DFT results

* CaGa2Te4 (P-42m): PET-OMat-S (machine-learned potential) energy of formation -0.59 eV per atom
* In5B2AsSb6 (R3m): r2SCAN meta-GGA energy of formation 0.11 eV per atom
* HfTaSi2C4 (P3m1): WC (remark: doubtful: it includes the strain energy of another functional's geometry) energy of formation -0.06 eV per atom
* Tl2LiYI6 (Fm-3m): GGA-PBEsol energy of formation -1.15 eV per atom
* SrAgZnAl2 (Imm2): r2SCAN meta-GGA energy of formation -0.26 eV per atom
* ordered MgInBr2.5Cl0.5 (I4/mmm): GGA-PBEsol energy of formation -1.24 eV per atom
* Rb2KTlBr4 (P2/m): revTPSS (remark: doubtful: it includes the strain energy of another functional's geometry) energy of formation -1.62 eV per atom
* Hf3Zr2TiAu3Cu3 (Cmm2): GGA-PBEsol (remark: doubtful: it relaxed to a cell whose proportions differ from the given one's by over 8%) energy of formation -0.35 eV per atom
* ordered Ta0.75Nb0.25As (C2): DFT-LDA energy of formation -0.65 eV per atom
* TaCoRh (C2/m): GGA-PBEsol energy of formation -0.37 eV per atom
* SrSnF6 (P312): rev-vdW-DF2 energy of formation -3.01 eV per atom
* MnPd3O6 (Cmmm): r2SCAN+rVV10 energy of formation -0.93 eV per atom
* Pt2AuCu (P4/mmm): HSE06 hybrid DFT energy of formation -0.06 eV per atom
* YIn4P5 (I-4m2): HSE06 hybrid DFT energy of formation -0.49 eV per atom
* SrAlGaSe4 (Ama2): MS2 (remark: doubtful: it includes the strain energy of another functional's geometry) energy of formation -1.26 eV per atom
* cadmium tin phosphide chalcopyrite: LAK (remark: doubtful: it includes the strain energy of another functional's geometry) energy of formation -0.21 eV per atom [observed: formation enthalpy -0.233 eV/atom]
* RbScC2O6 (R-3): mBEEF (remark: doubtful: it includes the strain energy of another functional's geometry) energy of formation -2.37 eV per atom
* AuCuAg (P3m1): HSE06 hybrid DFT energy of formation 0.00 eV per atom
* HfSi3C4 (P-4m2): r2SCAN meta-GGA energy of formation -0.21 eV per atom
* YAgSeTe (R-3m): PET-OMat-S (machine-learned potential) energy of formation -1.07 eV per atom
* InAl4NAs4 (Imm2): MS-B86bl energy of formation -0.40 eV per atom
* Ca2Rh3In (R-3m): rVV10 energy of formation -0.49 eV per atom
* calcium orthostannate (Pbam): PBEsol+D3(BJ) energy of formation -2.76 eV per atom
* Cd2TaAlB8 (P6/mmm): rev-vdW-DF2 energy of formation 0.01 eV per atom